According to r2SCAN+rVV10 shifted to the HSE06 gap, CeS2Cl5 [P1] has a photon energy at which the direct absorption coefficient reaches 1 μm⁻¹ of 3.53 eV, a theoretical onset–gap separation (E_onset − E_gap) of 0.35 eV, a photon energy at which the direct absorption coefficient reaches 10 μm⁻¹ of 5.05 eV, an α at 589 nm (direct transitions only) of 0.00 per μm and an ideal solar conversion efficiency of a 0.5 micron thick PV cell without phonon-assisted absorption of 1.3 %.

At the r2SCAN+U shifted to the HSE06 gap level, CaMnTi2O6 [P42mc] shows a photon energy at which the direct absorption coefficient reaches 1 μm⁻¹ of 3.01 eV, a theoretical onset–gap separation (E_onset − E_gap) of 0.45 eV, a photon energy at which the direct absorption coefficient reaches 10 μm⁻¹ of 3.85 eV, an α at 589 nm (direct transitions only) of 0.00 per μm and an ideal solar conversion efficiency of a 0.5 micron thick PV cell without phonon-assisted absorption of 3.8 %.

At the r2SCAN+U shifted to the HSE06 gap level, NiGa2SnO6 [R3] shows a photon energy at which the direct absorption coefficient reaches 1 μm⁻¹ of 4.28 eV, a theoretical onset–gap separation (E_onset − E_gap) of 0.76 eV, a photon energy at which the direct absorption coefficient reaches 10 μm⁻¹ of 5.09 eV, an α at 589 nm (direct transitions only) of 0.00 per μm and an ideal solar conversion efficiency of a 0.5 micron thick PV cell without phonon-assisted absorption of 0.1 %.

According to r2SCAN+rVV10 shifted to the HSE06 gap, PaBrCl4 [Pnnm] has a photon energy at which the direct absorption coefficient reaches 1 μm⁻¹ of 3.96 eV, a theoretical onset–gap separation (E_onset − E_gap) of 0.05 eV, a photon energy at which the direct absorption coefficient reaches 10 μm⁻¹ of 4.05 eV, an α at 589 nm (direct transitions only) of 0.00 per μm and an ideal solar conversion efficiency of a 0.5 micron thick PV cell without phonon-assisted absorption of 0.0 %.

According to r2SCAN shifted to the HSE06 gap, AcScMoO6 [P312] has a photon energy at which the direct absorption coefficient reaches 1 μm⁻¹ of 4.20 eV, a theoretical onset–gap separation (E_onset − E_gap) of 0.33 eV, a photon energy at which the direct absorption coefficient reaches 10 μm⁻¹ of 4.43 eV, an α at 589 nm (direct transitions only) of 0.00 per μm and an ideal solar conversion efficiency of a 0.5 micron thick PV cell without phonon-assisted absorption of 0.0 %.

According to r2SCAN shifted to the HSE06 gap, Rb2PaNpO6 [P4/mmm] has a photon energy at which the direct absorption coefficient reaches 1 μm⁻¹ of 3.39 eV, a theoretical onset–gap separation (E_onset − E_gap) of 0.42 eV, a photon energy at which the direct absorption coefficient reaches 10 μm⁻¹ of 4.57 eV, an α at 589 nm (direct transitions only) of 0.00 per μm and an ideal solar conversion efficiency of a 0.5 micron thick PV cell without phonon-assisted absorption of 0.5 %.

According to r2SCAN+U shifted to the HSE06 gap, Co2(OH)3Br [C2/m] has a photon energy at which the direct absorption coefficient reaches 1 μm⁻¹ of 4.70 eV, a theoretical onset–gap separation (E_onset − E_gap) of 0.40 eV, a photon energy at which the direct absorption coefficient reaches 10 μm⁻¹ of 6.06 eV, an α at 589 nm (direct transitions only) of 0.00 per μm and an ideal solar conversion efficiency of a 0.5 micron thick PV cell without phonon-assisted absorption of 0.0 %.

According to r2SCAN+rVV10 shifted to the HSE06 gap, C14H42CdN4O16 [C2] has a photon energy at which the direct absorption coefficient reaches 1 μm⁻¹ of 6.42 eV, a theoretical onset–gap separation (E_onset − E_gap) of 0.20 eV, a photon energy at which the direct absorption coefficient reaches 10 μm⁻¹ of 6.48 eV, an α at 589 nm (direct transitions only) of 0.00 per μm and an ideal solar conversion efficiency of a 0.5 micron thick PV cell without phonon-assisted absorption of 0.0 %.

According to r2SCAN+rVV10 shifted to the HSE06 gap, Ba(OH)2·H2O [Pmc2_1] has a photon energy at which the direct absorption coefficient reaches 1 μm⁻¹ of 6.30 eV, a theoretical onset–gap separation (E_onset − E_gap) of 0.14 eV, a photon energy at which the direct absorption coefficient reaches 10 μm⁻¹ of 7.55 eV, an α at 589 nm (direct transitions only) of 0.00 per μm and an ideal solar conversion efficiency of a 0.5 micron thick PV cell without phonon-assisted absorption of 0.0 %.

At the r2SCAN+U shifted to the HSE06 gap level, BaCaCrF7 [P2/c] shows a photon energy at which the direct absorption coefficient reaches 1 μm⁻¹ of 6.09 eV, a theoretical onset–gap separation (E_onset − E_gap) of 0.16 eV, a photon energy at which the direct absorption coefficient reaches 10 μm⁻¹ of 8.83 eV, an α at 589 nm (direct transitions only) of 0.00 per μm and an ideal solar conversion efficiency of a 0.5 micron thick PV cell without phonon-assisted absorption of 0.0 %.

According to r2SCAN shifted to the HSE06 gap, TlCdO(PO4) [C2/c] has a photon energy at which the direct absorption coefficient reaches 1 μm⁻¹ of 3.92 eV, a theoretical onset–gap separation (E_onset − E_gap) of 1.18 eV, a photon energy at which the direct absorption coefficient reaches 10 μm⁻¹ of 4.81 eV, an α at 589 nm (direct transitions only) of 0.00 per μm and an ideal solar conversion efficiency of a 0.5 micron thick PV cell without phonon-assisted absorption of 0.5 %.

At the r2SCAN+U shifted to the HSE06 gap level, Ba2Mn(HPO4)2(H2PO4)2 [P2_1/c] shows a photon energy at which the direct absorption coefficient reaches 1 μm⁻¹ of 7.29 eV, a theoretical onset–gap separation (E_onset − E_gap) of 1.39 eV, a photon energy at which the direct absorption coefficient reaches 10 μm⁻¹ of 8.15 eV, an α at 589 nm (direct transitions only) of 0.00 per μm and an ideal solar conversion efficiency of a 0.5 micron thick PV cell without phonon-assisted absorption of 0.0 %.